magnesium zinc oxide (Mg6ZnO7) [R-3m, #166] (-0.8% [0001] uniaxial strain) was studied in PBE, where its average strain perpendicular to the loading direction equals 0.139 %.

PtNi3Si4 [Pm] (+0.75% biaxial strain in the (001) plane) was studied in PBEsol, where its V/N equals 13 Å³/atom.

NbVReWS8 [Pmm2, #25] was studied in LDA, where its V/N equals 17 Å³/atom.

lead tin selenide (PbSnSe2) [R-3m, #166] was studied in PBE, where its heat of formation equals -0.5 eV/atom.

intermetallic Sc4ZnPb [P-6m2, #187] was studied in PBEsol, where its lattice constant a equals 4.927 Å, its lattice constant c equals 6.125 Å, its mass per unit volume equals 5.834 g/cm3 and its mean nearest-neighbor separation equals 2.895 Å.

Within PBEsol, copper cadmium zinc oxide (CuCd2ZnO4) [P3m1, #156] is found to have a mass per unit volume of 6.368 g/cm3, a mean nearest-neighbor separation of 2.034 Å, a lattice constant a of 3.354 Å, a lattice constant c of 11.18 Å and an avg. NN distance at the Cu site (4 neighbors) of 1.979 Å.

Within PET-OMat-S (machine-learned potential), cubic perovskite rubidium copper trifluoride is found to have a Hill shear modulus of 32.18 GPa, a Hill-averaged Young's modulus of 83.62 GPa, an elastic tensor component C11 of 105.2 GPa, an elastic tensor component C12 of 51.59 GPa and an elastic tensor component C44 of 36.37 GPa.

intermetallic NbCo2Pt [P4/mmm, #123] (+1% [110] uniaxial strain) was studied in PBEsol, where its DOS near E_F (about ±0.2 eV) equals 0.548 states/eV per atom, its average Fermi velocity equals 3.050 10⁵ m/s, its electron spin polarization in an energy window around E_F equals -34.67 %, its maximum local spin moment equals 0.448 μB, its strain energy equals 1.430 meV per atom and its axial stress under uniaxial loading (tensile positive) equals 3.656 GPa.

Ni2GeSi [P2_1, #4] (-2.4% (001) biaxial strain) was studied in PBEsol, where its longest Si bond length in the first coordination shell equals 2.982 Å and its strain component in the direction normal to (001) equals 4.147 %.

cadmium zinc oxide (CdZnO2) [R3m, #160] was studied in SevenNet-l3i5 (machine-learned potential), where its V/N equals 15 Å³/atom.

Within vdW-DF-cx, intermetallic AgCu2In [P3m1, #156] is found to have a V/N of 16 Å³/atom.

Nb5CN4 [R-3m, #166] was studied in PBEsol, where its DOS near E_F (about ±0.2 eV) equals 0.484 states/eV per atom.